Simulation summary

compound & symmetry & system & functional & remark & result \\
\hline
Ir & Fm-3m & Mo on Ir's site at the 1/2⟨110⟩ 60° dislocation, Burgers vector 1/2⟨110⟩, line along ⟨110⟩, glide plane (111), one defect per 8.1 Å of line & RPBE on PBEsol geometries & the same calculation in r2SCAN missed its lab check in other metals & binding energy to the dislocation (positive if they attract) 0.25 eV \\
α-cristobalite SiO2(101) with 4.9 single silanols per nm² & - & Zr atom (bonded to 4 Cl, and to 2 O of the surface) of intact adsorbed ZrCl4, coverage 0.61 per nm² & HSE06 ΔSCF on r²SCAN+rVV10 geometries & its lab check passed, but had no case like this; its calibration, in a metal, may not carry over; less sure for a transition metal in a compound & core-level Zr 3d5/2 binding energy (from the vacuum level of the adsorbate-free surface, calibrated to one measured line) 188.18 eV \\
the aqueous cleavage of the Ta-O bond of TaO(OH)2-OTaO(OH)2 (a cluster model of Ta2O5) by NH3 & - & 3 further explicit waters, etchant at 1 mol/L, a path on which the metal first binds the new group & PBE0-D3(BJ)/SMD//B3LYP-D4 & this method missed its lab check; includes the metal's uptake of water; the metal may hold too few waters; forms with a further bridge, which can be much lower, were left out & Gibbs energy of the reactant complex relative to the separated reactants (25 °C) -64.3 kJ/mol; Gibbs energy of the first transition state relative to the separated reactants (Ta-N forms, 25 °C) -10.7 kJ/mol; Gibbs energy of the intermediate relative to the separated reactants (with the bond whole and a new group other than water on the metal, 25 °C) -68.6 kJ/mol; Gibbs energy of the second transition state relative to the separated reactants (Ta-O breaks, 25 °C) -6.0 kJ/mol; Gibbs energy of the product complex relative to the separated reactants (25 °C) -32.6 kJ/mol \\
monoclinic HfO₂ & P2₁/c, monoclinic & substitutional Na impurity at the Hf site (Na_Hf), spin-polarized, total moment 1 μB at charge state -2 and 0 μB at charge state -3 & HISS & one charge is never the lowest (negative U); this method missed its lab check & transition level above valence band (-2/-3) 1.93 eV; transition level below conduction band (-2/-3) 4.65 eV \\
(Mg, Hf)-codoped w-AlN with Mg on 8.33% and Hf on 8.33% of cation sites & - & (0001) layer biaxially strained by -2%, one quasi-random Al₄₀Mg₄Hf₄N₄₈ structure, one polar domain & LDA & not checked against measurements & elastic constant C11 376 GPa; elastic constant C12 169 GPa; elastic constant C13 126 GPa; elastic constant C33 348 GPa; elastic constant C44 92 GPa \\
C dangling bond (backed by three Si, a C adatom over a second-layer C) near the interface of nitrided SiO2 on the polar faces of 4H-SiC & - & 0.5 Å into the amorphous SiO2 from interface 1, the Si face, (0001), of 4H-SiC against nitrided SiO2, total charge +1, reaction: C-H + H on an anion → bare C + H2 & HSE06 & one path at one site in one model; the bonds that change differ from those named; an end point may not be fully relaxed; the path dips below its start; the reactants have a lower arrangement; this method missed its lab check & reaction energy (final less initial state) 0.27 eV \\
Si0.5Ge0.5(100)-(2×1), with one F on each dimer atom & - & etch step (*Ge)(*Si)SiF2 → the surface without it + SiF2(g) (SiF2 leaving; once the site has reacted with 1 F2), at a site where one Si atom starts bonded to F at 1.59, F at 1.59, Si at 2.34, Ge at 2.38 Å, 1.22 nm² cell & HSE06-D3(BJ)//r²SCAN+rVV10 & r2SCAN+rVV10 missed its lab check on desorption; one random arrangement of the alloy & reaction energy (to the separated products) 3.26 eV \\
isolated slab with 8 metal-atom layers built from bulk ferroelectric Pca21 Hf₀.₅Zr₀.₅O₂ in the (101) orientation & - & P along c, Hf and Zr ordered on alternate planes, F substituted for 3 O per 37 Å² on each face, 2 F per O removed & r²SCAN+rVV10 & not checked against measurements; the k-mesh can miss a band edge & electron affinity (from the bulk band edge, polarization's positive face) 4.40 eV; electron affinity (from the bulk band edge, polarization's negative face) 5.36 eV \\